Computed values

[TASK] InVO4 in Cmcm: theoretical band gap = 4.2 eV
[vdW-DF] Al7RuNb2Ti2 in Imm2: theoretical band gap = 0.0 eV
[hybrid DFT (HSE06)] TlScK2I6 in R3: theoretical band gap = 3.3 eV
[LDA (VWN)] MoNb7 in I4/mmm: theoretical band gap = 0.0 eV